With HSE06 hybrid DFT, we obtain for an O vacancy complexed with added fluorine near the interface of a GeO2 film with its Ge(001) substrate (within non-crystalline GeO2, 0.4 Å from interface no. 1) (remark: one site in one model; a metastable level; this method missed its lab check) a transition level above valence band of Ge (+1/0) of 0.58 eV and a transition level above valence band of Ge (0/-1) of 0.50 eV.
Calculations on interstitial hydrogen near the interface between HfO2 and Ge(001) (depth 7.0 Å in Ge at interface 1 (top (001) Ge face against HfO2), bonded to 2 Ge in charge state +1 and to 1 Ge in charge state -1) with HSE06 hybrid DFT (remark: one site in one model; a metastable level; this method missed its lab check) yield a transition level above valence band of Ge (+1/0) of 0.50 eV, a transition level below conduction band of Ge (+1/0) of 0.17 eV, a transition level above valence band of amorphous HfO2 (+1/0) of 2.30 eV, a transition level below conduction band of amorphous HfO2 (+1/0) of 3.25 eV, a transition level above valence band of Ge (0/-1) of 0.17 eV and a transition level below conduction band of Ge (0/-1) of 0.50 eV.